* HfZrO4 (Pc), H_i–C_O center, on the O site with 2 Hf + 2 Zr neighbours at a mean 2.19 Å, net spin 1 μB at charge -2 and 0 μB at charge -3, in a metastable form at charge -2: HISS (remark: one charge is never the lowest (negative U)) mass-weighted displacement ΔQ between charge states -2 and -3 2.38 amu^½ Å, max. atomic displacement, -2/-3 0.11 Å
* 4H-SiC (P6_3mc), O_i–Si_C center, on the quasi-cubic site of C, net spin 1 μB at charge +1 and 0 μB at charge 0: r2SCAN meta-GGA (remark: one charge is never the lowest (negative U)) mass-weighted displacement ΔQ between charge states +1 and 0 2.10 amu^½ Å, max. atomic displacement, +1/0 0.23 Å
* alpha-Al2O3 (R-3c), interstitial W, net spin 1 μB at charge +3 and 2 μB at charge +2, in a metastable form at charge +3: HSE06 hybrid DFT (remark: one charge is never the lowest (negative U); the same atoms are lower as another defect) mass-weighted displacement ΔQ between charge states +3 and +2 0.97 amu^½ Å, max. atomic displacement, +3/+2 0.09 Å